Formula, Space group, System, Theory, Total magnetic moment per cell [Bohr magnetons], Largest on-site spin moment [Bohr magnetons]
Gd2ZnO4, C2/m, "neutral O vacancy (site 3 of 4), 28-atom cell", SOGGA, 56, 6.783